Rb2NaLuF6 [I4/m] by DFT (LDA) (remark: doubtful: it includes the strain energy of another functional's geometry) => ΔEf -3.5 eV per atom
ZrTi3Si2Ge2 [Pm] by SevenNet-0 (machine-learned potential) => ΔEf -0.7 eV per atom
Zn3Cd3Se2Te4 [P3m1] by DFT (r2SCAN) => ΔEf -0.6 eV per atom
TiPd2 [Immm] by DFT (r2SCAN) => ΔEf -0.7 eV per atom
BaMgCu2Si2 [P-3m1] by hybrid DFT (HSE06) => ΔEf -0.3 eV per atom
ordered AlP0.5As0.5 [Pmc21] by DFT (LDA) (remark: doubtful: it includes the strain energy of another functional's geometry) => ΔEf -0.5 eV per atom
ScCu5 [F-43m] by MACE-MPA-0 (machine-learned potential) => ΔEf -0.2 eV per atom
Mo8CrW [P-1] by PET-OMat-S (machine-learned potential) => ΔEf 0.0 eV per atom
ordered KLiSe0.25S0.75 [I4mm] by PET-OMAD-S (machine-learned potential) => ΔEf -1.3 eV per atom
ordered SnS0.5Se0.5 [I41/amd] by DFT-PBEsol => ΔEf -0.5 eV per atom
Gd3HfO [P-4m2] by DFT-PBEsol => ΔEf -1.1 eV per atom
TaMoN2 [Pmm2] by RPA@r²SCAN => ΔEf -0.8 eV per atom
ordered K0.75Rb0.25F2 [Immm] by PET-MAD-S 1.6 (machine-learned potential) => ΔEf -1.9 eV per atom
NbNi2Cu [I4/mmm] by DFT-PBEsol => ΔEf -0.2 eV per atom
MgPtPdSi [Pmmm] by MACE-MPA-0 (machine-learned potential) => ΔEf -0.6 eV per atom
RbSiH3 [P21/m] by DFT (LDA) => ΔEf -0.2 eV per atom
TiRh2Zn [P4/mmm] by DFT (LDA) => ΔEf -0.8 eV per atom
Ba2NiSeO6 [Fm-3m] by GAM (remark: not the ground state) => ΔEf -1.3 eV per atom
ordered Ba0.5Sr0.5Mg2As2 [C2/m] by DFT-PBEsol => ΔEf -1.0 eV per atom
ordered In1.5Ga0.5S2Te [Cm] by DFT-PBEsol => ΔEf -0.5 eV per atom
TlCdRhBr6 [P312] by DFT-PBEsol => ΔEf -0.8 eV per atom
Cu2HgO3 [R-3m] by mBEEF (remark: doubtful: it includes the strain energy of another functional's geometry) => ΔEf -0.4 eV per atom
MgHfF6 [C2/m] by DFT (r2SCAN) (remark: doubtful: two programs disagree under PBEsol) => ΔEf -4.0 eV per atom
KAg2CuO2 [I4/mmm] by DFT (r2SCAN) => ΔEf -0.5 eV per atom